We ran r²SCAN with the RPA's correction on the neutral oxygen vacancy in Na2AlRhO4 in #12 and found that its energy of a vacancy of O with the RPA's correction is 4.15 eV.